{"formula": "reconstructed amorphous HfO2 with F", "case": "recoil ejection of F from the surface, T = 0 K, cell area A = 1.19 nm², E_recoil = 10.02 eV, outward and ⊥ surface, F bound to 2 substrate Hf atoms, height −1.66 Å relative to the topmost atom, single trajectory", "xc": "r²SCAN molecular dynamics", "remark": "a learned potential made the glass", "ΔE_pot at 55.55 fs [eV]": 7.20, "ΔE_pot at 68.13 fs [eV]": 7.46}
{"formula": "gas-phase dissociative ionization WOCl4(thf) + e⁻ → WCl4(thf) + O⁺ + 2 e⁻", "case": "thf: tetrahydrofuran", "xc": "B2GP-PLYP-D3(BJ)//ωB97X-D3(BJ)", "remark": "not checked against measurements", "thermodynamic threshold (T = 0 K) [eV]": 19.92}
{"formula": "chlorine-on-oxygen substitutional defect in InGaZnO4 (amorphous, 270 K/ps cooling)", "xc": "DD-PBE0", "remark": "a learned potential made the glass; not checked against measurements; a lower hop is often missed; one hop doesn't show how mobile it is; the sites that gave a value needn't be typical", "std. dev. over sites of the minimum single-hop Cl migration energy, charge state +1 [eV]": 0.78}
{"formula": "trimolybdenum silicide (Mo3Si)", "sg": "Pm-3n, cubic", "case": "germanium interstitial (Ge_i)", "xc": "PBEsol on r²SCAN geometries", "remark": "not checked against measurements", "solution energy of Ge relative to bulk Ge [eV]": 6.28}
{"formula": "scission of the Si–P linkage in SiH2(OH)–PH2 (cluster representing Si:P) by the NH2O⁻ anion in water", "case": "extra explicit waters: 3, etchant: 1 M, mechanism: associative", "xc": "ωB97M-V/SMD//B3LYP-D4", "remark": "this method missed its lab check", "relative Gibbs energy of the pre-reactive complex (25 °C, separated reactants as zero) [kJ mol⁻¹]": -19.4, "ΔG‡(TS1) vs. separated reactants (Si–O formation, 25 °C) [kJ mol⁻¹]": 14.3, "free-energy difference at 25 °C (first intermediate, an adduct, minus separated reactants) [kJ mol⁻¹]": -14.6, "Gibbs free energy of TS2 (Si–P bond cleavage) relative to the separated reactants at 25 °C [kJ mol⁻¹]": -3.5, "free energy of intermediate 2, with the bond cleaved and a new group on the centre, relative to the isolated reactants at 25 °C [kJ mol⁻¹]": -21.7, "ΔG(TS3, H transfer) vs. separated reactants at 25 °C [kJ mol⁻¹]": -18.7}
{"formula": "silicon (Si)", "case": "defect pair of a substitutional gold impurity and a substitutional antimony impurity (Au_Si–Sb_Si), charge -1, spin 1/2, about Cs symmetry, nucleus: Au with 3 Si at 2.35 to 2.37 Å and 1 Sb at 2.64 Å, part of the defect and with the most spin", "xc": "PBEsol on HSE06 geometries", "spin-up minus spin-down electron count in the atom's Voronoi cell [electrons]": 0.155}
{"formula": "P42/nmc tetragonal ZrO2, Sc on 12.5% of cation sites, compensating O vacancies on 3.12% of O sites", "case": "polar-phase (001) in-plane lattice, ε∥ = -2%, this phase in its lowest-energy epitaxial orientation, single quasirandom Zr28Sc4O62 supercell", "xc": "HSE06 on r²SCAN+rVV10 geometries", "remark": "not checked against measurements", "calculated electronic band gap (counting any defect levels) [eV]": 5.56}
{"formula": "amorphous In-Ga-Zn-O (In:Ga:Zn = 1:3:6)", "case": "Zn atom (bonded to 4 O; 2.78 Å from the defect) at interstitial H (charge -1; as a hydroxyl; nearest metals Ga at 2.3 Å, Zn at 2.3 Å, Zn at 2.6 Å, Zn at 2.7 Å and Zn at 2.8 Å)", "xc": "LAK on r²SCAN geometries", "remark": "such values missed their lab check; a learned potential made the glass; metals trap two of the electrons, and in HSE06 such forms are almost never as stable as charge +1", "⁶⁷Zn NMR quadrupolar coupling parameter C_Q [MHz]": 26.0}
{"formula": "AlP (F-43m) with Sn on 6.25% of the Al sites (1.5×10²¹ cm⁻³)", "case": "periodic array of neutral dopants, at the undoped r2SCAN lattice, no spin-orbit coupling", "xc": "TASK on r²SCAN geometries", "remark": "not checked against measurements", "Fermi level relative to the conduction band minimum of the undoped host at the same electron concentration with a jellium background [eV]": 0.567}
{"formula": "substrate-free cubic CeO2 film (Fm-3m fluorite phase, (100) orientation, 6 cation layers)", "case": "1 O adsorbed as peroxide per 29 Å² cell on each surface", "xc": "HSE06 on r²SCAN+rVV10 geometries", "remark": "not checked against measurements; the k-mesh can miss a band edge", "χ (bulk CBM, two-surface average) [eV]": 5.21}
{"formula": "subsurface interstitial Si under the Al-terminated θ-CuAl2(001) surface", "case": "1.4 Si atoms/nm², most stable site 2.15 to 5 Å deep", "xc": "rev-vdW-DF2", "remark": "this method missed its lab check on pure metals; metastable, as a structure with a displaced host atom lies lower", "absorption energy (Si taken from solid Si, negative if exothermic) [eV]": 1.81, "energy difference ΔE with respect to Si at the surface adsorption site [eV]": 1.77}
{"formula": "reaction ZrI4* + Al* → ZrI3* + AlI* on Al-terminated D023-ZrAl3(110)", "xc": "rev-vdW-DF2", "remark": "this method puts whole depositions too far uphill", "reaction energy with each species adsorbed separately [eV]": 0.50}
{"formula": "the reaction NH3* → NH2* + H* on Al/Co-terminated CoAl(110) precovered with 6.6 AlCl per nm²", "case": "0.91 nm² cell", "xc": "harmonic transition-state theory on RPBE//rev-vdW-DF2", "remark": "any barrier to entering the layer is left out", "log10 of the unblocked reaction probability per gas-surface encounter at 300 °C (no blocking by the layer)": -11.2}
{"formula": "La,Nb-codoped polar orthorhombic HfO2 (Pca2₁) with 6.25% La and 6.25% Nb on the cation sites", "case": "Hf28La2Nb2O64 SQS (one configuration), (001) film strained biaxially by 0%, collective polarization reversal, o-t-o path", "xc": "r²SCAN+rVV10", "average anion displacement during polarization switching, measured against the cations [Å]": 0.558, "mean effective charge of an anion over its switching displacement [e]": -1.96}
{"formula": "uncovered amorphous Al2O3 surface", "case": "ligand transfer O* + COCl2 → O-COCl* + Cl*, which hands Cl to a top Al atom (originally bonded to 3 O), cell area 1.11 nm²", "xc": "transition-state theory on RPBE//r²SCAN+rVV10", "remark": "not checked against measurements; a higher saddle may lie on the way; one patch of a glass that a learned potential made; the ligand ends on another atom; the saddle covers only a later part of the step", "lg(k/s⁻¹) at 150 °C, reactant already adsorbed": 5.1, "lg(k/s⁻¹) at 250 °C, reactant already adsorbed": 6.6, "lg(k/s⁻¹) at 350 °C, reactant already adsorbed": 7.6}
{"formula": "perovskite-phase BaZrO3 with Sc occupying 1 of the Zr sites and F occupying 1 of the O sites in 8 formula units", "case": "configuration: lowest-energy found, stress: none, space group: Pm, axes: pseudocubic (a ≤ b ≤ c)", "xc": "PBEsol on r²SCAN+rVV10 geometries", "remark": "not checked against measurements; its symmetry isn't settled", "average Born effective charge of Ba along the a axis [e]": 2.71, "avg. Ba Born effective charge (BEC, bb component) [e]": 2.73, "average Born effective charge of Ba along the c axis [e]": 2.79, "average Born effective charge of Zr along the a axis [e]": 6.04, "avg. Zr Born effective charge (BEC, bb component) [e]": 6.04, "average Born effective charge of Zr along the c axis [e]": 5.85}
{"formula": "Cu2Al3", "sg": "P-3m1", "case": "free-standing 0.82 nm thick (11-20) film, 4 atomic layers, 300 K, current along [0001]", "xc": "RPBE on rescaled r²SCAN geometries", "remark": "not checked against measurements", "Sharvin conductance per width GSh/W at a Fermi-level offset of -0.2 eV [G₀/nm]": 5.73, "Sharvin conductance per width GSh/W at a Fermi-level offset of -0.1 eV [G₀/nm]": 5.25, "Sharvin conductance per width GSh/W at a Fermi-level offset of +0.1 eV [G₀/nm]": 6.40, "Sharvin conductance per width GSh/W at a Fermi-level offset of +0.2 eV [G₀/nm]": 6.13}
{"formula": "Ti2AlN", "sg": "P6_3/mmc, hexagonal", "case": "MAX phase, (0001)[2-1-10] shear, other stresses relaxed", "xc": "r2SCAN", "remark": "this method missed its lab check", "theoretical strength in shear τth (first local maximum of the Cauchy stress) [GPa]": 14.5, "ideal-strength-to-shear-modulus ratio": 0.104}
{"formula": "Si dangling bond back-bonded to three O atoms near the interface of SiO2 on the polar (0001) and (000-1) faces of 4H-SiC", "case": "4.6 Å into the amorphous SiO2 from interface 1, the Si face, (0001), of 4H-SiC against SiO2, total charge 0, reaction: Si-H + H2S → Si-SH + H2", "xc": "HISS", "remark": "one path at one site in one model; an end point may not be fully relaxed; not checked against measurements", "relative energy of the initial configuration (zero: neutral passivated defect alone + gaseous H2S) [eV]": 0.40, "energy at the top of the reaction barrier, taking the isolated uncharged passivated site plus H2S in vacuum as zero [eV]": 2.65}
{"formula": "clean GaP(001)-2×4 with mixed dimers", "case": "reaction H2O(g) → OH* + H* (dissociative adsorption; OH goes to the Ga atom and H to the P atom) at the two atoms of one dimer (bare Ga and bare P), 2.36 nm² cell", "xc": "transition-state theory on HSE06-D3(BJ)//r²SCAN+rVV10", "remark": "r2SCAN+rVV10 missed its lab check on barriers", "log10 of the gas-surface reaction rate per available site (s⁻¹) at a reactant partial pressure of 1 Torr and 400 °C": 1.3, "log10 of the gas-surface reaction rate per available site (s⁻¹) at a reactant partial pressure of 1 Torr and 550 °C": 1.6, "log10 of the gas-surface reaction rate per available site (s⁻¹) at a reactant partial pressure of 1 Torr and 700 °C": 1.8, "lg(k/s⁻¹) for passage over the barrier from the adsorbed state at 400 °C": 7.1, "lg(k/s⁻¹) for passage over the barrier from the adsorbed state at 550 °C": 7.9, "lg(k/s⁻¹) for passage over the barrier from the adsorbed state at 700 °C": 8.5}
{"formula": "Mo(110)/wz-Al0.67Sc0.33N(0001)/Mo(110) heterostructure under short-circuit conditions", "case": "8 cation planes thick, ordered alloy with zigzag chains of the rarer cation, bcc Mo strained to fit the film, abrupt single-domain model, with Ta in place of the metal of the electrode's first plane at its top interface, at the bottom electrode", "xc": "PBEsol on r²SCAN+rVV10 geometries", "remark": "the same calculation in r2SCAN+rVV10 missed its lab check; includes any change in the interface's bonding", "electron barrier with polarization pointing away from the electrode minus that with it pointing toward the electrode [eV]": -0.39}
{"formula": "bare anatase TiO2(101)", "case": "band of the antisymmetric Mo-O stretch of O bonded to Mo and Ti (one mode per cell) at the reacting site after the step MoO2Cl* → MoO2* + Cl* (earlier: MoO2Cl2 dissociates at its bond to Cl), 1.2 nm² cell", "xc": "rev-vdW-DF2", "remark": "not checked against measurements; the product may have lower forms", "IR band intensity per simulation cell (electric field along the surface normal) [km/mol]": 1.7}
{"formula": "amorphous Si3N4 with 4.3 NH2/nm² and 4.3 NH/nm²", "case": "band of the symmetric N-H stretch of NH2 bonded to Si (the lower in wavenumber of 2 such; one mode per cell) at the reacting site after the step N-H* + SiMe3(NMe2) → N-SiMe3* + HNMe2, simulation cell of 1.2 nm²", "xc": "rev-vdW-DF2", "remark": "such values missed their lab check in r2SCAN+rVV10; one small patch, and a learned potential made the glass; the product may have lower forms", "harmonic normal-mode frequency [cm^-1]": 3359}
{"formula": "tungsten deposition via WCl6(g) → W(s) + 3 Cl2(g)", "xc": "CCSD(T) with measured sublimation enthalpies", "298 K reaction enthalpy [eV]": 5.73}
{"formula": "cyclo-CH2CH2CH2CH2CHCH adsorption structure on Ir(100)", "xc": "detailed balance with unit sticking on rev-vdW-DF2", "remark": "this method missed its lab check on binding energies", "log10 k_des(200 °C) in s⁻¹": -1.5, "log10 k_des(300 °C) in s⁻¹": 1.8, "log10 k_des(400 °C) in s⁻¹": 4.1}
{"formula": "LaF3(0001) surface", "case": "reaction La* + 3 F* + 2 NH3(g) → La vacancy + LaF(NH2)2(g) + 2 HF(g) at a top La atom (originally bonded to 9 F), cell area 1.33 nm²", "xc": "ωB97M-V//r²SCAN+rVV10", "remark": "r2SCAN+rVV10 missed its lab check on which materials etch", "overall reaction energy per atom removed [eV]": 9.58}
{"formula": "zinc-blende GaAs", "sg": "F-43m", "case": "interstitial W, charge +2, spin 1, about C3v symmetry, nucleus: Ga with 4 As at 2.40 to 2.55 Å and 1 W at 2.56 Å, 2.56 Å from the atom with the most spin", "xc": "HSE06", "remark": "the isotropic part lacks core polarization", "A_iso(⁶⁹Ga) [MHz]": -54.6, "axial hyperfine coupling constant b of ⁶⁹Ga (with A∥ = a + 2b) [MHz]": -0.32}
{"formula": "gaseous RhH2Cl", "case": "name: chlorodihydridorhodium", "xc": "binary-encounter-Bethe (BEB) theory on G0W0 levels//ωB97X-D3(BJ)", "remark": "not checked against measurements; a species has a lower, rearranged form", "total electron impact ionisation cross-section at 10 eV [Å²]": 0.0908, "total electron impact ionisation cross-section at 12 eV [Å²]": 0.647, "total electron impact ionisation cross-section at 15 eV [Å²]": 2.30, "total electron impact ionisation cross-section at 20 eV [Å²]": 4.90, "total electron impact ionisation cross-section at 30 eV [Å²]": 8.11, "total electron impact ionisation cross-section at 50 eV [Å²]": 10.5}
{"formula": "the reaction SiCl2CH3* → SiClCH3* + Cl* on Mo/Si-terminated tetragonal MoSi2(110)", "xc": "harmonic transition-state theory on RPBE//rev-vdW-DF2", "log10(kf/s⁻¹) at 200 °C": 13.0, "log10(kf/s⁻¹) at 300 °C": 13.1, "log10(kf/s⁻¹) at 400 °C": 13.1, "log10 of the reverse rate constant in s⁻¹ at 300 °C, per site at unit coverages": 9.6}
{"formula": "CH3OH adsorbate on Ru(0001) predosed with 1.3 dmpd per square nanometre", "case": "1.59 nm² cell, dmpd: 2,4-dimethylpentadienyl", "xc": "RPBE//rev-vdW-DF2", "remark": "the same calculation in rev-vdW-DF2 missed its lab check on clean surfaces", "adsorbate binding energy (negative = attractive) [eV]": 0.05}
{"formula": "α-cristobalite SiO2(101) with 4.9 single silanols per nm²", "case": "etch step (*CH2)(*O)2SiF + CH3F(g) → (*CH2)(*O)SiF2 + *OCH3 (CH3F breaking the Si-O back bond; CH2 in place of one of the site's O neighbours), 1.63 nm² cell", "xc": "r²SCAN+rVV10", "shift in the cell's outward dipole moment in the adsorbed-product state, referenced to the surface before the step [e Å]": 0.07}
{"formula": "TiCl* dissociation to Ti* + Cl* on Al-terminated Al3Ti(110) at a preadsorbed C density of 10.7 nm⁻²", "case": "A = 1.4 nm²", "xc": "RPBE//rev-vdW-DF2", "remark": "the surface itself rearranges; an adsorbed state may be short-lived; the layer has a lower arrangement that the search missed; may include a further rebuilding of the surface", "Ea from the adsorbed reactant [eV]": 0.21}